Relaxed structures from a DFT study of these cases:
- a Si dangling bond (backed by two Si and one O) with added SH near the interface of SiO2 on Si0.75Ge0.25(001) strained to Si
- a Si dangling bond (backed by two Si and one O) near the interface of SiO2 on Si0.75Ge0.25(001) strained to Si

They can include metastable forms and reference structures, such as a clean host or a free molecule. Learned potentials proposed many of the starting structures, and made any amorphous part.

A periodic cell (Ge20H6O69SSi113), relaxed in r2SCAN:
209
Lattice="10.8886 0 0 0 10.8886 0 0.5327 0.1803 30.2467" pbc="T T T"
O 0.272 10.794 0.045
O 2.839 8.218 0.143
O 8.342 2.721 0.214
Si 4.494 4.105 0.528
Si 1.694 7.109 0.58
Si 3.947 9.349 0.615
Si 7.273 1.569 0.739
Si 9.125 9.058 0.744
Si 9.432 3.816 0.806
Si 7.427 7.365 0.789
Si 1.069 1.061 0.906
Si 2.841 5.37 1.765
Si 5.565 8.215 1.948
Si 5.688 2.758 2.026
Si 8.295 5.508 1.986
Si 0.091 8.163 1.957
Si 2.807 10.874 2.022
Si 8.289 10.835 2.074
Si 10.857 2.616 2.227
Si 4.182 6.754 3.23
Si 4.202 1.407 3.312
Si 1.511 4.06 3.284
Si 6.975 4.131 3.407
Si 9.694 6.786 3.377
Si 1.445 9.499 3.373
Si 6.845 9.556 3.404
Si 9.547 1.272 3.553
Si 2.868 2.759 4.702
Ge 0.142 5.389 4.747
Ge 5.514 5.445 4.735
Si 2.852 8.127 4.664
Si 8.291 8.183 4.703
Si 8.262 2.745 4.815
Ge 0.105 10.817 4.838
Ge 5.492 10.909 4.782
Ge 1.511 1.389 6.141
Ge 1.518 6.807 6.143
Ge 6.935 6.834 6.135
Si 4.142 9.484 6.127
Ge 6.893 1.396 6.202
Si 9.656 4.046 6.175
Si 4.176 4.076 6.155
Si 9.596 9.472 6.192
Si 8.297 5.425 7.514
Si 10.991 8.146 7.532
Si 5.536 8.187 7.522
Si 2.835 10.862 7.522
Si 11.007 2.715 7.556
Si 5.522 2.756 7.562
Si 2.857 5.432 7.551
Si 8.277 10.876 7.553
Si 4.164 1.372 8.876
Si 9.629 1.362 8.917
Si 1.501 4.056 8.901
Si 6.941 4.08 8.898
Si 4.197 6.825 8.908
Si 9.638 6.785 8.883
Si 1.469 9.508 8.885
Si 6.903 9.524 8.899
Si 8.285 8.156 10.226
Si 2.868 2.729 10.281
Si 8.292 2.743 10.291
Ge 5.567 5.437 10.292
Ge 10.993 5.398 10.273
Si 2.844 8.197 10.273
Ge 5.514 10.906 10.271
Ge 10.988 10.854 10.297
Si 9.59 9.468 11.649
Ge 1.52 1.365 11.691
Ge 6.884 1.413 11.702
Si 4.212 4.064 11.695
Si 9.647 4.059 11.708
Ge 1.508 6.788 11.671
Ge 6.968 6.827 11.705
Si 4.157 9.564 11.686
Si 10.936 8.1 13.008
Si 5.549 8.236 13.003
Si 8.219 10.823 12.988
Si 11.029 2.717 13.057
Si 2.906 5.431 13.071
Si 8.329 5.428 13.103
Si 2.852 10.901 13.142
Si 5.533 2.781 13.163
Si 9.596 1.288 14.26
Si 1.415 9.426 14.323
Si 1.549 4.059 14.414
Si 4.261 6.887 14.378
Si 6.877 9.528 14.432
Si 6.971 4.133 14.511
Si 9.648 6.798 14.5
Si 4.18 1.421 14.563
Si 10.895 10.752 15.59
Si 8.369 2.654 15.714
Si 2.804 8.161 15.714
Ge 11.091 5.416 15.827
Ge 5.766 5.745 15.847
Si 8.28 8.223 15.801
Si 3.022 2.976 15.947
Ge 5.579 10.923 15.907
O 1.076 0.892 16.291
Si 10.08 3.618 16.989
Si 4.204 4.606 17.085
Si 1.812 6.58 17.14
Si 3.963 9.617 17.103
Si 9.421 9.761 17.104
Si 7.295 1.163 17.164
Si 0.812 2.002 17.444
O 2.319 2.622 17.449
Ge 6.954 7.181 17.494
O 3.024 5.607 17.663
O 8.368 10.907 17.657
H 3.036 10.54 17.815
O 5.017 3.974 18.346
H 9.664 3.984 18.354
O 9.995 8.975 18.427
O 6.798 2.006 18.472
O 1.107 7.224 18.459
Si 5.378 8.585 18.601
O 11.2 1.197 18.757
Si 6.324 3.419 19.107
O 7.558 4.479 19.115
O 9.596 6.433 19.214
Si 10.635 7.689 19.19
Si 8.015 6.028 19.382
O 5.988 9.879 19.436
O 4.817 7.553 19.756
Si 10.938 1.265 20.349
O 5.858 3.171 20.619
O 9.354 1.229 20.737
O 11.041 8.17 20.682
O 0.707 2.645 20.838
O 4.669 0.835 20.94
Si 5.67 10.459 20.922
O 7.74 6.289 20.975
O 0.714 10.812 20.988
O 3.276 3.009 21.262
Si 4.597 7.725 21.357
Si 4.733 2.371 21.454
O 1.606 5.028 21.575
Si 10.94 9.477 21.634
O 7.054 10.956 21.568
O 3.059 7.337 21.672
Si 1.786 3.406 21.761
O 4.952 9.26 21.752
Si 8.608 0.309 21.859
O 9.361 9.763 21.886
O 5.547 6.749 22.216
Si 7.017 6.12 22.421
Si 2.357 6.133 22.49
O 6.94 4.574 22.919
O 5.251 2.478 22.986
O 0.789 9.204 23.037
O 8.751 1.022 23.295
O 1.471 2.913 23.263
O 3.525 5.308 23.251
O 1.399 6.74 23.634
O 7.754 6.967 23.589
Si 6.182 3.48 23.857
H 1.848 3.385 24.016
Si 0.701 8.084 24.196
O 10.066 7.723 24.505
O 7.207 2.578 24.727
Si 8.141 1.251 24.768
Si 3.888 5.165 24.807
O 5.23 4.282 24.893
Si 8.623 7.197 24.932
O 7.285 10.818 25.206
O 2.585 4.391 25.411
O 4.112 6.6 25.505
O 1.391 8.632 25.536
O 8.749 5.774 25.72
O 9.395 1.507 25.763
O 7.995 8.338 25.905
O 5.484 8.861 25.91
Si 6.944 9.547 26.161
H 2.826 10.616 26.179
O 0.877 2.666 26.478
Si 4.613 7.674 26.61
Si 2.174 9.416 26.716
Si 2.124 3.658 26.781
Si 10.249 2.233 26.927
O 3.455 2.861 27.241
Si 9.093 5.219 27.206
O 9.472 3.631 27.271
O 3.314 8.383 27.278
O 5.693 4.182 27.55
O 5.519 6.857 27.692
O 6.966 10.108 27.689
O 5.5 1.425 27.807
O 1.738 4.828 27.822
O 10.344 6.094 27.777
O 1.136 9.892 27.877
Si 4.856 2.892 28.047
O 10.383 1.115 28.118
O 7.814 5.513 28.143
Si 6.213 5.523 28.307
Si 6.197 0.238 28.684
Si 0.656 5.596 28.744
Si 10.984 10.67 28.848
H 2.787 1.609 29.01
O 9.826 9.652 29.376
O 1.441 6.806 29.464
O 5.085 10.29 29.531
S 2.059 2.556 29.619
H 7.681 7.363 29.597
O 7.246 0.961 29.669
O 4.731 3.112 29.653
O 10.866 4.621 29.842
O 5.834 5.432 29.891

A periodic cell (Ge20H6O69SSi113), relaxed in r2SCAN:
209
Lattice="10.8886 0 0 0 10.8886 0 0.5327 0.1803 30.2467" pbc="T T T"
O 8.358 2.726 0.217
O 2.858 8.21 0.15
Si 4.493 4.111 0.543
Si 1.697 7.114 0.568
Si 3.981 9.322 0.628
Si 7.289 1.574 0.739
Si 9.441 3.827 0.815
Si 7.45 7.354 0.799
Si 9.134 9.065 0.754
Si 1.132 1.073 0.874
Si 2.843 5.384 1.781
Si 5.697 2.758 2.025
Si 8.303 5.501 2.013
Si 0.103 8.169 1.955
Si 5.588 8.197 1.96
Si 2.85 10.871 2.006
Si 8.298 10.843 2.083
Si 10.882 2.596 2.214
Si 4.191 6.759 3.245
Si 4.218 1.406 3.316
Si 1.514 4.055 3.289
Si 6.97 4.135 3.418
Si 9.704 6.793 3.383
Si 1.457 9.517 3.36
Si 6.856 9.556 3.41
Si 9.558 1.283 3.558
Si 2.876 2.757 4.703
Ge 0.148 5.391 4.749
Ge 5.511 5.443 4.749
Si 2.856 8.14 4.663
Si 8.302 8.187 4.709
Si 8.265 2.749 4.818
Ge 0.113 10.821 4.836
Ge 5.504 10.909 4.788
Ge 1.518 1.389 6.143
Ge 1.526 6.811 6.142
Ge 6.941 6.835 6.137
Si 4.149 9.487 6.131
Ge 6.902 1.397 6.208
Si 9.66 4.049 6.177
Si 4.178 4.073 6.165
Si 9.606 9.475 6.195
Si 8.301 5.425 7.517
Si 10.997 8.145 7.534
Si 5.541 8.187 7.524
Si 2.84 10.863 7.526
Si 11.012 2.715 7.556
Si 5.528 2.753 7.568
Si 2.86 5.434 7.555
Si 8.285 10.877 7.557
Si 4.169 1.372 8.881
Si 9.635 1.363 8.92
Si 1.504 4.058 8.903
Si 6.946 4.08 8.901
Si 4.202 6.825 8.91
Si 9.642 6.786 8.886
Si 1.474 9.507 8.887
Si 6.908 9.525 8.901
Si 8.288 8.156 10.228
Si 2.87 2.73 10.283
Si 8.296 2.742 10.294
Ge 5.571 5.436 10.294
Ge 10.995 5.397 10.276
Si 2.848 8.196 10.276
Ge 5.518 10.905 10.274
Ge 10.992 10.854 10.299
Ge 1.524 1.364 11.692
Ge 6.887 1.412 11.704
Si 4.215 4.064 11.697
Si 9.649 4.059 11.711
Ge 1.511 6.787 11.673
Ge 6.971 6.826 11.707
Si 9.592 9.468 11.65
Si 4.16 9.562 11.689
Si 10.938 8.099 13.009
Si 5.551 8.234 13.005
Si 8.221 10.822 12.989
Si 11.031 2.716 13.059
Si 2.908 5.429 13.072
Si 8.331 5.427 13.105
Si 2.855 10.899 13.143
Si 5.535 2.781 13.165
Si 9.597 1.287 14.261
Si 1.417 9.424 14.323
Si 1.551 4.057 14.415
Si 4.262 6.885 14.38
Si 6.879 9.526 14.433
Si 6.972 4.132 14.513
Si 9.65 6.796 14.501
Si 4.182 1.419 14.563
Si 10.895 10.75 15.59
Si 8.37 2.652 15.717
Si 2.803 8.159 15.715
Ge 11.092 5.413 15.828
Ge 5.767 5.742 15.849
Si 8.281 8.221 15.802
Si 3.024 2.973 15.949
Ge 5.58 10.921 15.907
O 1.078 0.89 16.288
Si 10.082 3.615 16.99
Si 4.204 4.604 17.087
Si 1.812 6.578 17.141
Si 3.963 9.616 17.101
Si 9.422 9.758 17.104
Si 7.295 1.16 17.165
Si 0.813 1.998 17.442
O 2.32 2.618 17.45
Ge 6.955 7.179 17.494
O 3.025 5.605 17.664
O 8.369 10.905 17.657
H 3.036 10.54 17.812
O 5.016 3.97 18.348
H 9.669 3.981 18.357
O 9.994 8.971 18.426
O 6.795 2.001 18.473
O 1.105 7.22 18.46
Si 5.377 8.583 18.597
O 11.199 1.188 18.753
Si 6.324 3.415 19.108
O 7.559 4.473 19.108
O 9.593 6.428 19.213
Si 10.633 7.685 19.19
Si 8.013 6.022 19.381
O 5.988 9.876 19.432
O 4.814 7.551 19.751
Si 10.937 1.257 20.345
O 5.862 3.17 20.621
O 9.352 1.222 20.73
O 11.034 8.165 20.683
O 0.707 2.637 20.833
O 4.671 0.835 20.935
Si 5.668 10.456 20.918
O 7.732 6.278 20.973
O 0.713 10.805 20.984
O 3.276 3.002 21.252
Si 4.591 7.723 21.352
Si 4.734 2.369 21.453
O 1.61 5.02 21.554
Si 10.937 9.473 21.634
O 7.053 10.949 21.564
O 3.055 7.332 21.665
O 4.944 9.259 21.745
Si 1.787 3.401 21.752
Si 8.606 0.308 21.856
O 9.36 9.763 21.892
O 5.541 6.749 22.212
Si 7.009 6.12 22.421
Si 2.353 6.124 22.476
O 6.925 4.58 22.933
O 5.243 2.479 22.987
O 0.789 9.198 23.035
O 3.517 5.3 23.248
O 8.741 1.032 23.287
O 1.472 2.917 23.257
O 1.38 6.722 23.61
O 7.751 6.979 23.577
Si 6.166 3.482 23.866
H 1.832 3.401 24.01
Si 0.701 8.068 24.185
O 10.066 7.718 24.505
O 7.194 2.577 24.73
Si 8.129 1.252 24.761
Si 3.874 5.169 24.808
O 5.209 4.275 24.906
Si 8.618 7.198 24.923
O 7.277 10.813 25.19
O 2.558 4.429 25.423
O 4.119 6.61 25.486
O 1.414 8.598 25.518
O 8.728 5.767 25.7
O 9.381 1.506 25.756
O 7.999 8.34 25.902
O 5.49 8.856 25.935
Si 6.949 9.549 26.16
H 2.831 10.593 26.169
O 0.866 2.675 26.447
Si 4.617 7.659 26.616
Si 2.18 9.392 26.701
Si 2.114 3.657 26.78
Si 10.247 2.234 26.909
O 3.452 2.858 27.197
Si 9.089 5.219 27.184
O 9.474 3.634 27.264
O 3.315 8.364 27.284
O 5.694 4.128 27.6
O 10.349 6.111 27.717
O 5.506 6.816 27.692
O 6.99 10.131 27.68
O 1.115 9.854 27.841
O 5.457 1.408 27.871
O 1.721 4.804 27.855
O 10.403 1.11 28.093
Si 4.794 2.867 28.086
O 7.814 5.506 28.13
Si 6.214 5.49 28.311
Si 6.209 0.229 28.699
Si 0.633 5.634 28.727
Si 11.002 10.663 28.822
O 1.455 6.828 29.438
O 9.845 9.671 29.392
S 1.873 2.57 29.522
O 5.141 10.235 29.548
H 7.703 7.347 29.607
O 7.262 0.966 29.671
O 4.599 3.143 29.683
O 10.778 4.752 29.855
O 5.855 5.413 29.903
H 2.291 3.643 30.206
O 0.885 11.003 30.222

A periodic cell (Ge20H6O69SSi113), relaxed in r2SCAN:
209
Lattice="10.8886 0 0 0 10.8886 0 0.5327 0.1803 30.2467" pbc="T T T"
O 8.328 2.738 0.238
O 2.844 8.213 0.154
Si 4.483 4.09 0.551
Si 1.694 7.102 0.574
Si 3.97 9.327 0.626
Si 7.271 1.573 0.758
Si 9.399 3.85 0.841
Si 7.449 7.375 0.798
Si 9.145 9.086 0.757
Si 1.174 1.104 0.893
Si 2.837 5.368 1.775
Si 5.691 2.761 2.048
Si 8.284 5.529 2.037
Si 0.106 8.175 1.959
Si 5.578 8.203 1.962
Si 2.865 10.884 2.025
Si 8.294 10.848 2.096
Si 10.859 2.594 2.212
Si 4.176 6.757 3.24
Si 4.221 1.414 3.343
Si 1.499 4.053 3.284
Si 6.959 4.148 3.436
Si 9.704 6.808 3.396
Si 1.454 9.529 3.364
Si 6.849 9.559 3.414
Si 9.541 1.298 3.571
Si 2.863 2.766 4.712
Si 2.853 8.147 4.664
Si 8.295 8.196 4.719
Si 8.254 2.76 4.835
Ge 0.146 5.393 4.753
Ge 5.497 5.457 4.759
Ge 0.104 10.833 4.839
Ge 5.505 10.912 4.804
Ge 1.521 6.819 6.144
Ge 6.934 6.842 6.146
Si 4.143 9.491 6.14
Ge 1.51 1.395 6.152
Ge 6.896 1.405 6.223
Si 4.168 4.081 6.172
Si 9.655 4.059 6.186
Si 9.601 9.485 6.202
Si 8.295 5.434 7.525
Si 5.536 8.194 7.533
Si 10.992 8.152 7.538
Si 2.833 10.869 7.532
Si 11.006 2.723 7.564
Si 5.517 2.762 7.577
Si 2.853 5.444 7.562
Si 8.282 10.886 7.567
Si 4.16 1.379 8.889
Si 9.63 1.372 8.929
Si 1.498 4.066 8.91
Si 6.939 4.088 8.908
Si 4.197 6.832 8.919
Si 9.637 6.795 8.892
Si 1.468 9.514 8.893
Si 6.903 9.533 8.909
Si 8.283 8.164 10.235
Si 2.863 2.738 10.29
Si 8.29 2.75 10.301
Ge 5.565 5.443 10.302
Ge 10.988 5.405 10.282
Si 2.843 8.203 10.283
Ge 5.512 10.913 10.28
Ge 10.988 10.861 10.306
Ge 1.518 1.372 11.699
Ge 6.881 1.419 11.711
Si 4.209 4.071 11.704
Si 9.643 4.066 11.718
Ge 1.506 6.793 11.679
Ge 6.966 6.833 11.713
Si 9.587 9.476 11.657
Si 4.154 9.57 11.695
Si 10.932 8.106 13.015
Si 5.546 8.241 13.01
Si 8.215 10.829 12.996
Si 11.025 2.723 13.065
Si 2.902 5.436 13.078
Si 8.326 5.434 13.112
Si 2.849 10.906 13.149
Si 5.529 2.787 13.171
Si 9.592 1.294 14.268
Si 1.412 9.431 14.328
Si 1.546 4.063 14.421
Si 4.257 6.892 14.385
Si 6.873 9.533 14.438
Si 6.967 4.138 14.518
Si 9.645 6.804 14.507
Si 4.177 1.426 14.57
Si 10.89 10.756 15.596
Si 8.364 2.659 15.723
Si 2.799 8.166 15.719
Ge 11.086 5.42 15.833
Si 8.276 8.229 15.806
Ge 5.761 5.748 15.853
Ge 5.575 10.927 15.913
Si 3.018 2.98 15.955
O 1.073 0.896 16.296
Si 10.076 3.622 16.995
Si 4.199 4.61 17.092
Si 1.808 6.584 17.143
Si 3.958 9.622 17.107
Si 9.416 9.765 17.109
Si 7.29 1.166 17.17
Si 0.807 2.006 17.448
O 2.314 2.626 17.456
Ge 6.948 7.186 17.496
O 3.02 5.611 17.668
O 8.364 10.911 17.663
H 3.031 10.545 17.821
O 5.009 3.976 18.354
H 9.665 3.986 18.363
O 9.989 8.977 18.432
O 6.79 2.006 18.478
O 1.102 7.228 18.462
Si 5.37 8.588 18.604
O 11.191 1.199 18.759
Si 6.318 3.42 19.112
O 7.553 4.479 19.113
O 9.589 6.432 19.21
Si 10.628 7.689 19.191
Si 8.008 6.029 19.379
O 5.981 9.878 19.442
O 4.804 7.555 19.757
Si 10.932 1.26 20.351
O 5.857 3.174 20.625
O 9.348 1.224 20.743
O 11.031 8.164 20.685
O 0.703 2.637 20.847
Si 5.665 10.455 20.929
O 4.67 0.836 20.952
O 7.73 6.291 20.969
O 0.71 10.805 20.983
O 3.273 3.003 21.264
Si 4.586 7.722 21.358
Si 4.733 2.373 21.462
O 1.606 5.019 21.569
Si 10.937 9.472 21.634
O 7.051 10.945 21.575
O 3.05 7.331 21.676
Si 1.784 3.4 21.764
O 4.942 9.256 21.756
Si 8.604 0.304 21.865
O 9.36 9.761 21.896
O 5.535 6.743 22.212
Si 7.01 6.126 22.417
Si 2.35 6.124 22.49
O 6.94 4.584 22.927
O 5.247 2.49 22.994
O 0.795 9.199 23.032
O 8.74 1.021 23.3
O 1.471 2.913 23.27
O 3.513 5.301 23.263
O 1.377 6.724 23.624
O 7.747 6.991 23.571
Si 6.178 3.492 23.866
H 1.848 3.387 24.02
Si 0.699 8.076 24.187
O 10.062 7.733 24.501
O 7.203 2.585 24.732
Si 8.121 1.249 24.769
Si 3.884 5.172 24.819
O 5.231 4.296 24.905
Si 8.614 7.21 24.917
O 7.258 10.821 25.203
O 2.587 4.408 25.443
O 4.11 6.615 25.499
O 1.409 8.612 25.52
O 8.724 5.779 25.693
O 9.372 1.49 25.773
O 7.994 8.348 25.898
O 5.483 8.859 25.951
H 2.849 10.598 26.149
Si 6.943 9.551 26.171
O 0.87 2.654 26.439
Si 4.605 7.666 26.629
Si 2.18 9.413 26.694
Si 2.111 3.638 26.787
Si 10.243 2.245 26.899
O 3.427 2.821 27.24
O 9.483 3.652 27.241
Si 9.079 5.235 27.179
O 3.302 8.376 27.29
O 5.653 4.133 27.592
O 10.324 6.137 27.728
O 5.488 6.819 27.708
O 6.999 10.12 27.695
O 5.478 1.398 27.842
O 1.655 4.778 27.84
O 1.115 9.903 27.821
O 10.413 1.173 28.129
Si 4.8 2.846 28.083
O 7.791 5.495 28.115
Si 6.194 5.484 28.311
Si 6.209 0.225 28.702
Si 0.603 5.629 28.733
Si 11.029 10.712 28.827
O 1.443 6.806 29.45
O 9.877 9.719 29.407
H 0.791 2.79 29.524
O 5.125 10.242 29.542
H 7.706 7.34 29.608
O 7.247 0.967 29.686
O 4.658 3.079 29.696
S 2.111 2.821 29.759
O 10.706 4.744 29.837
O 5.842 5.39 29.902
O 0.934 0.184 30.2

A periodic cell (Ge20H6O69SSi113), relaxed in r2SCAN:
209
Lattice="10.8886 0 0 0 10.8886 0 0.5327 0.1803 30.2467" pbc="T T T"
O 2.844 8.197 0.143
O 8.357 2.685 0.238
O 10.89 10.805 0.176
Si 4.463 4.209 0.543
Si 1.696 7.099 0.6
Si 3.966 9.306 0.639
Si 9.102 9.057 0.741
Si 1.14 0.954 0.789
Si 7.278 1.543 0.758
Si 9.459 3.776 0.801
Si 7.44 7.343 0.789
Si 2.872 5.432 1.835
Si 0.073 8.149 1.949
Si 5.649 2.749 1.969
Si 8.312 5.479 1.967
Si 5.595 8.195 1.964
Si 2.799 10.798 2.046
Si 0.111 2.607 2.1
Si 8.3 10.821 2.097
Si 4.197 1.384 3.287
Si 1.55 4.056 3.282
Si 4.224 6.771 3.28
Si 6.977 4.096 3.363
Si 9.696 6.76 3.37
Si 1.446 9.443 3.395
Si 6.861 9.545 3.421
Si 9.661 1.265 3.469
Si 2.89 2.74 4.698
Si 8.326 2.722 4.739
Ge 0.156 5.371 4.736
Ge 5.553 5.416 4.736
Si 2.873 8.114 4.697
Si 8.307 8.164 4.705
Ge 0.131 10.8 4.834
Ge 5.498 10.903 4.774
Ge 1.532 1.374 6.14
Ge 1.535 6.779 6.148
Ge 6.957 6.815 6.139
Si 4.158 9.486 6.14
Ge 6.943 1.386 6.154
Si 9.668 4.029 6.155
Si 4.203 4.056 6.15
Si 9.614 9.459 6.186
Si 5.568 2.738 7.538
Si 11.02 2.702 7.544
Si 8.32 5.408 7.51
Si 11.011 8.133 7.527
Si 5.553 8.175 7.519
Si 2.854 10.859 7.532
Si 8.294 10.864 7.54
Si 2.878 5.409 7.551
Si 4.199 1.367 8.867
Si 9.643 1.351 8.909
Si 1.516 4.039 8.896
Si 6.962 4.069 8.893
Si 4.212 6.813 8.904
Si 9.658 6.774 8.879
Si 1.485 9.498 8.884
Si 6.921 9.515 8.893
Si 8.302 8.146 10.22
Si 2.892 2.72 10.272
Si 8.31 2.732 10.288
Ge 5.585 5.427 10.286
Ge 11.013 5.388 10.27
Si 2.861 8.187 10.272
Ge 11.002 10.846 10.292
Ge 5.533 10.895 10.269
Si 9.603 9.461 11.645
Ge 1.539 1.357 11.683
Ge 6.899 1.406 11.7
Si 4.227 4.059 11.691
Si 9.662 4.053 11.705
Ge 1.523 6.781 11.671
Ge 6.982 6.821 11.701
Si 4.172 9.557 11.684
Si 10.948 8.095 13.005
Si 5.563 8.23 13.003
Si 8.233 10.817 12.987
Si 11.047 2.712 13.053
Si 2.922 5.426 13.069
Si 8.344 5.424 13.101
Si 2.866 10.895 13.14
Si 5.547 2.778 13.16
Si 9.609 1.286 14.256
Si 1.425 9.423 14.32
Si 1.563 4.057 14.413
Si 4.271 6.884 14.38
Si 6.889 9.525 14.432
Si 6.981 4.133 14.51
Si 9.659 6.797 14.5
Si 4.193 1.42 14.56
Si 10.905 10.752 15.588
Si 8.381 2.652 15.711
Si 2.809 8.156 15.714
Ge 11.104 5.417 15.826
Si 8.292 8.222 15.804
Si 3.036 2.976 15.947
Ge 5.779 5.746 15.851
Ge 5.591 10.923 15.905
O 1.087 0.893 16.288
Si 10.09 3.62 16.984
Si 4.213 4.609 17.089
Si 3.968 9.618 17.093
Si 9.431 9.763 17.104
Si 7.305 1.166 17.166
Si 1.817 6.581 17.15
Si 0.821 2.005 17.438
O 2.33 2.622 17.448
Ge 6.963 7.187 17.502
O 3.033 5.608 17.668
O 8.378 10.909 17.657
H 3.042 10.542 17.805
O 5.029 3.977 18.349
H 9.676 3.991 18.349
O 10.006 8.98 18.428
O 6.811 2.013 18.473
O 1.11 7.22 18.473
Si 5.38 8.596 18.597
O 11.205 1.201 18.752
Si 6.339 3.426 19.11
O 7.574 4.486 19.114
O 9.598 6.45 19.248
Si 10.643 7.703 19.206
Si 8.018 6.036 19.399
O 5.976 9.903 19.419
O 4.822 7.572 19.762
Si 10.943 1.295 20.342
O 5.874 3.188 20.624
O 9.358 1.267 20.731
O 11.049 8.206 20.692
O 0.715 2.684 20.806
O 4.657 0.869 20.921
Si 5.66 10.493 20.901
O 7.72 6.282 20.99
O 0.717 10.85 20.998
O 3.279 3.061 21.235
Si 4.726 2.402 21.444
Si 4.592 7.762 21.359
O 7.05 10.991 21.533
O 1.597 5.072 21.568
Si 10.94 9.516 21.643
Si 1.787 3.449 21.736
O 3.051 7.381 21.668
O 4.944 9.3 21.741
Si 8.6 0.347 21.844
O 9.358 9.804 21.882
O 5.54 6.798 22.233
Si 6.997 6.142 22.44
Si 2.341 6.182 22.486
O 5.219 2.5 22.984
O 6.888 4.607 22.96
O 0.78 9.255 23.054
O 1.474 2.944 23.235
O 8.71 1.066 23.279
O 3.509 5.358 23.251
O 1.379 6.79 23.628
O 7.757 6.988 23.594
Si 6.129 3.498 23.881
H 1.789 3.459 23.988
Si 0.692 8.132 24.212
O 10.054 7.785 24.521
O 7.16 2.592 24.741
Si 8.099 1.267 24.755
Si 3.837 5.198 24.813
O 5.154 4.279 24.917
Si 8.617 7.232 24.941
O 7.245 10.825 25.171
O 2.479 4.48 25.387
O 4.081 6.615 25.532
O 1.386 8.663 25.559
O 9.361 1.503 25.745
O 8.774 5.806 25.72
O 7.962 8.361 25.912
O 5.448 8.87 25.929
Si 6.905 9.57 26.152
H 2.769 10.642 26.301
O 0.853 2.66 26.461
Si 4.591 7.68 26.642
Si 2.114 3.648 26.726
Si 2.132 9.414 26.788
Si 10.22 2.223 26.908
O 3.507 2.92 27.083
O 9.447 3.626 27.247
Si 9.112 5.223 27.195
O 3.289 8.378 27.321
O 5.741 4.17 27.619
O 5.512 6.854 27.707
O 6.921 10.173 27.661
O 10.411 6.04 27.757
O 1.79 4.686 27.923
O 5.469 1.505 27.979
O 1.069 9.818 27.96
O 10.338 1.111 28.106
Si 4.771 2.958 28.096
O 7.845 5.554 28.137
Si 6.244 5.538 28.331
Si 6.182 0.252 28.726
Si 0.689 5.529 28.757
Si 10.911 10.668 28.876
S 2.453 1.549 29.122
H 2.05 2.824 29.161
O 9.743 9.629 29.36
O 1.466 6.729 29.494
O 4.399 3.404 29.625
H 7.677 7.378 29.597
O 5.111 10.251 29.566
O 7.287 0.902 29.7
O 10.892 4.512 29.804
O 5.909 5.47 29.93
